Computed values

r²SCAN predicts that InPtBiO6 [P42nm, tetragonal] has an intraband plasma frequency of 0.51 eV, a √⟨v_F²⟩ of 1.89 ×10⁵ m/s, a ρ_0λ product of 514 ×10⁻¹⁶ Ω m², a min. plasma freq. of 0.50 eV, a largest intraband plasma frequency of 0.51 eV and a ρ_0λ along the best axis of 456 ×10⁻¹⁶ Ω m².
r2SCAN+rVV10 gives PaY3Rb3Se8 [R-3m, rhombohedral] a conduction-band effective mass of 0.94 mₑ.